Calculated properties

Formula  Space group  Method  Computed bandgap [eV]
C12H15NO5  P21  r2SCAN+rVV10  2.78
GaNiSe8V3  No. 160  hybrid DFT (HSE06)  0.00
Ca3Ga3N5  P-1  hybrid DFT (HSE06)  2.92
CuZnPdO4  Imma  hybrid DFT (HSE06)  1.95
AgBaIn3  No. 63  DFT (r2SCAN)  0.00
B2BaO6Rh  No. 148  hybrid DFT (HSE06)  1.61
BeGdKSe3  No. 63  hybrid DFT (HSE06)  2.89
Cs2Mg2BiSb  P4mm  hybrid DFT (HSE06)  1.23